Computed values

formula; symmetry; system; theory; remark; result
m-ZrO2; -; Rh_Zr, charge +1, spin 1, about C1 symmetry, nucleus: O with 4 Zr at 2.14 to 2.29 Å, 3.71 Å from the atom with the most spin; HSE06 hybrid DFT; -; "smallest-magnitude principal value of the ¹⁷O hyperfine tensor -0.77 MHz; ¹⁷O principal hyperfine coupling constant (middle by magnitude) -1.00 MHz; largest-magnitude principal value of the ¹⁷O hyperfine tensor -3.87 MHz; core-polarization contribution to the ¹⁷O isotropic hyperfine coupling constant 0.79 MHz"
polar orthorhombic (Pca21) Hf0.5Zr0.5O2 with uncompensated vacancies on 1.56% of the O sites; -; (111) film at +2% biaxial strain, one quasi-random Hf16Zr16O63 cell, uniform polarization reversal with the polar and spacer layers swapping roles; r2SCAN+rVV10; not checked against measurements; "relative energy of the reversed state (initial state = 0, dopants not redistributed) 4.5 meV per formula unit; Psp (half the switching charge along c) 48.9 μC/cm²; Ps (⊥ film plane) 27.9 μC/cm²"
reaction Al(C2H5)(acac)* → Al(acac)* + C2H5* on Al-terminated NiAl(100); -; acac: acetylacetonate; r2SCAN+rVV10//rev-vdW-DF2; "the same calculation in rev-vdW-DF2 missed its lab check; the barrier may be far too high, as the top wasn't joined to the reactant; no saddle, as the path falls straight to the products"; barrier along the proposed path, relative to the adsorbed reactant 1.22 eV
clean Al(111); -; "F atom (bonded to Mo, and to Al of the surface; one of 3 alike) of intact adsorbed MoF6, areal coverage of 0.91 per square nanometer"; RPBE ΔSCF on r2SCAN+rVV10 geometries; "not checked against measurements; at best metastable, as a reacted form is lower"; ΔBE(F 1s) vs. F bonded to Mo in MoF6(g) (adsorbate-free surface work function Φ added) -3.73 eV
diffusion of the pair of substitutional Cu and a vacancy on Si sites in bulk tetragonal MoSi2; -; -; r2SCAN meta-GGA; this method missed its lab check; Em 0.59 eV
Al2MgO4 spinel; -; Er_Mg; r2SCAN with HSE06 band edges + a polaron self-interaction correction; "the host's gap may be too narrow; this method missed its lab check; 4f levels left out"; "(0/+) thermodynamic transition level above the valence band edge 6.88 eV; (0/+) thermodynamic transition level below the conduction band edge 0.30 eV"
the reaction Zr(CH3O)(MeCp)(CH3)* → Zr(CH3O)(MeCp)* + CH3* on Al-terminated D023-ZrAl3(110); -; -; harmonic transition-state theory on optB88-vdW//rev-vdW-DF2; the same calculation in rev-vdW-DF2 missed its lab check on barriers; "log10 of the forward rate constant in s⁻¹ at 200 °C 10.4; log10 of the forward rate constant in s⁻¹ at 300 °C 10.9; log10 of the forward rate constant in s⁻¹ at 400 °C 11.3; log10 of the reverse rate constant in s⁻¹ at 300 °C, per site at unit coverages 7.2"
beta-Si3N4; P6_3/m; Al_Si-Hf_Si pair, charge 0, spin 1/2, about Cs symmetry, nucleus: Si with 4 N at 1.69 to 1.76 Å, 3.63 Å from the atom with the most spin, mean of 2 alike; r2SCAN on HSE06 geometries; the isotropic part lacks core polarization; "²⁹Si isotropic hf coupling (Axx + Ayy + Azz)/3 4.55 MHz; anisotropic part b of the silicon-29 hyperfine interaction (where A∥ = a + 2b) -0.28 MHz"
4H-SiC; P6_3mc; Ge_Si-Vac_C pair, at the h site of Si and the k site of C, spin moment 1 μB in charge state +1 and 0 μB in charge state 0; r2SCAN meta-GGA; this method missed its lab check; "(0/+) thermodynamic transition level above the valence band edge 1.41 eV; (0/+) thermodynamic transition level below the conduction band edge 1.20 eV"
reaction Co(CH2CHCH2)(CO)3* → Co(CO)3* + CH2CHCH2* on Co/Si-terminated CoSi(100) precovered with 15.4 H per nm²; -; surface cell area 1.56 nm²; r2SCAN+rVV10//rev-vdW-DF2; "the same calculation in rev-vdW-DF2 missed its lab check on clean surfaces' barriers; an adsorbed state may be short-lived; DFT didn't follow the whole path; the slab's lower magnetic state isn't used"; energy barrier for the surface reaction from the adsorbed initial state 0.74 eV
second transition state in the aqueous cleavage of the Si-N bond of SiCl(OH)2-NHSiH3 (a cluster model of nitride with leftover Cl) by HF with H3PO4; -; "3 further explicit waters, etchant at 1 mol/L, its parts already together, associative path; at this point: H transfer"; B3LYP-D4/C-PCM; -; "interatomic distance r(Si-N) for the bond to the departing group 1.791 Å; absolute value of the imaginary frequency 843 cm^-1"
reaction CH3OH* → CH3* + OH* on Ru(10-15) precovered with 1.8 PhEt per nm²; -; 1.69 nm² cell, PhEt: ethylbenzene; RPBE//rev-vdW-DF2; not checked against measurements; reaction energy E_rxn, non-interacting separate adsorbates -1.18 eV
combined attack of H3PO4(aq) and H3O⁺(aq) that cleaves the Si–N bond in silicon nitride modeled as the cluster Si(NHSiH3)2(NH2)-NH2; -; 3 extra explicit H2O, [preassociated etchant] = 1 M, associative mechanism; LC-ωPBE-D3(BJ)/SMD//B3LYP-D4; "this method missed its lab check; ωB97M-V's Si-N barriers are far below those from measured etch rates"; "largest free energy barrier at 25 °C measured from the reactants or any preceding minimum 31.1 kJ mol⁻¹; log₁₀(k_TST/s⁻¹) per bond (25 °C, [preassociated etchant] = 1 M) 7.4"
ZrSiO4; I41/amd; Rh on Zr's site; G0W0@r2SCAN + r2SCAN relaxation energies; "less sure for a partly filled d or f shell; an unsure finite-size correction; the carriers may be the host's own; a charge may not be stable; the host's gap may be too narrow; not converged with the cell's size; not checked against measurements"; (4-/3-) thermodynamic transition level above the valence band edge 6.53 eV
am-In2O3; -; "O atom (neighbours In at 2.15 Å (which has 5 O), In at 2.16 Å (6 O), In at 2.25 Å (4 O), In at 2.34 Å (5 O); 2.33 Å from the defect) at an O vacancy (charge 0; the missing O was bonded to 4 In; nearest metals In at 1.7 Å, In at 2.2 Å, In at 2.3 Å, In at 2.6 Å and In at 3.8 Å)"; HSE06 ΔSCF on r2SCAN geometries; "not checked against measurements; a learned potential made the glass; it may ionize in a larger cell; includes a lasting rearrangement of the glass"; core-electron binding energy shift ΔCEBE of O 1s from the O mean in the defect-free film 0.13 eV
hexagonal La2O3; P-3m1; N on O's site, net spin 1 μB at charge +2 and 0 μB at charge +1; DD-r2SCAN; "one charge is never the lowest (negative U); the host also self-traps holes; such barriers missed their lab check, and real ones can be far lower"; "classical hole-capture energy barrier from the crossing of the configuration-coordinate curves, initial charge +1 0.33 eV; Marcus-theory energy barrier to hole capture, initial charge +1 0.30 eV"